P4/nmm LaSF(001) on Fd-3m ZnFe2O4(100) was studied in r2SCAN+rVV10, where its W_sep equals 2.23 J/m², its shortest interatomic distance across the interface equals 2.19 Å and its interfacial dipole energy equals -1.08 eV.
In(101) on B2O3(01−11) (trigonal boria structure) was studied in r2SCAN+rVV10 (remark: this method failed a lab check: a work of adhesion's change between two substrates), where its W_sep equals 0.24 J/m², its adhesion energy W_ad (capped at twice the metal's surface energy) equals 0.24 J/m² and its equilibrium contact angle equals 122 deg.